Simulation summary

compound & space group & method & result \\
\hline
Nb9WO25 & #5 & DFT-HSE06 & calculated energy gap 0.12 eV \\
ZrPdPtAu & #119 & DFT-r2SCAN & wavelength of the dip in reflectivity 540 nm; reflectivity at the dip 50 % \\
Ce3Cu4Ge4 & #71 & DFT-r2SCAN & electron occupation of the 5d subshell per cerium atom 2.4; occupied Ce 5d band center relative to the Fermi level -2.61 eV; electron occupation of the 4f subshell per cerium atom 1.1; occupied Ce 4f band center relative to the Fermi level -0.38 eV; electron occupation of the 3d subshell per copper atom 9.7; occupied Cu 3d band center relative to the Fermi level -3.13 eV \\
Mg3Au2Zn2 & #65 & DFT-r2SCAN & imaginary part of the interband dielectric function at 0.5 eV 98; imaginary part of the interband dielectric function at 0.75 eV 64; imaginary part of the interband dielectric function at 1 eV 49; imaginary part of the interband dielectric function at 1.25 eV 30; imaginary part of the interband dielectric function at 1.5 eV 22; imaginary part of the interband dielectric function at 2 eV 15 \\
Ba2YGaS5 & #36 & r2SCAN+rVV10 & formation enthalpy -2.07 eV/atom \\
Ni3Zn2Sb & #164 & DFT-r2SCAN & intraband plasma frequency 6.03 eV; root-mean-square Fermi velocity 6.43 ×10⁵ m/s; λ × ρ_0 8.94 ×10⁻¹⁶ Ω m²; smallest intraband plasma frequency 5.79 eV; largest intraband plasma frequency 6.14 eV; ρλ product along the best axis 8.57 ×10⁻¹⁶ Ω m² \\
Li2Ni3(P2O7)2 & #14 & DFT-HSE06 & calculated minimum direct energy gap 5.59 eV \\
NiPdTe4 & P2/m & r2SCAN+rVV10 & average Bader volume of Ni 12.7 Å^3; average Bader volume of Pd 18.2 Å^3; average Bader volume of Te 27.6 Å^3 \\
CsCrSnF6 & Cm & r2SCAN+U & m_e* 6.30 m_0 \\
Sr5GeSb2 & Pnma & r2SCAN+rVV10 & electron occupation of the 4s subshell per germanium atom 1.7; occupied Ge 4s band centre relative to the VBM -6.93 eV; electron occupation of the 4p subshell per germanium atom 4.4; occupied Ge 4p band centre relative to the VBM -0.52 eV; electron occupation of the 5s subshell per antimony atom 1.8; occupied Sb 5s band centre relative to the VBM -8.23 eV \\
MgCdP2O7 & #5 & DFT-r2SCAN & energy above hull (E_hull) 0.0 meV per atom; cohesive energy (E_coh) 5.13 eV/atom; ρ 4.11 g/cm3 \\
Cu3Te8 & #148 & r2SCAN+rVV10 & calculated band gap with SOC 0.00 eV \\
Sr2CePuO6 & P21/c & DFT-r2SCAN & cell volume per atom 15.8 A^3/atom \\
NiRhIO6 & P-31c & DFT-r2SCAN & energy above hull (E_hull) 71 meV per atom; cohesive energy (E_coh) 3.81 eV/atom; ρ 6.52 g/cm3; E_form (SOC) -0.651 eV/atom \\
Ba3CdTi2O8 & #164 & r2SCAN shifted to the HSE06 gap & refractive index perpendicular to the c axis at 589 nm 1.94; refractive index along the c axis at 589 nm 2.05 \\
KAu3Te2 & P-3m1 & r2SCAN+rVV10 & energy separation ΔE to the next valence band 0.00 eV \\
C28H24Co2N6O12 & #2 & r2SCAN+rVV10 & density of states effective mass of holes 11 m_0; valence-band effective DOS at 300 K 9.3e+20 cm^-3; splitting between the top valence band and the next same-spin band 0.09 eV \\
SrZn4 & I4/mmm & DFT-r2SCAN & calculated energy gap 0.00 eV \\
KMnTiSe3 & #2 & DFT-r2SCAN & first-neighbor distance r(Mn–Se) 2.42 angstrom; first-neighbor distance r(Ti–Se) 2.59 angstrom; first-neighbor distance r(K–Se) 3.28 angstrom \\
BaAuSn & #44 & DFT-r2SCAN & calculated band gap with SOC 0.00 eV \\
In2Nb3Cl9 & C2/m & DFT-r2SCAN & average net Bader charge per In atom 0.81 e; average net Bader charge per Nb atom 1.39 e; average net Bader charge per Cl atom -0.64 e \\
CaLa2Ni4Ga2 & #12 & DFT-r2SCAN & formation enthalpy -0.45 eV/atom \\
Rh2In2Sn & P-3m1 & DFT-r2SCAN & cell volume per atom 19.1 A^3/atom \\
TlFeCl5 & #2 & DFT-HSE06 & calculated minimum direct energy gap 2.94 eV; calculated band gap with SOC 2.76 eV \\